PtSe2, sheet, two layers, parallel, Se over a deeper Se by r2SCAN+rVV10 → binding energy per unit area between the two layers 0.318 J m⁻²
gallium(II) sulfide, sheet, 2L, θ = 180°, S atop Ga by PET-MAD-S 1.6+D3(BJ) (machine-learned potential) → binding energy per unit area between the two layers 0.305 J m⁻²
gallium selenide, sheet, bilayer, one layer rotated by 180°, Se directly above Se by rev-vdW-DF2 → binding energy per unit area between the two layers 0.159 J m⁻²
MoSTe, sheet, bilayer, 0° twist, Te atop S by PBE+D3(BJ) → binding energy per unit area between the two layers 0.376 J m⁻²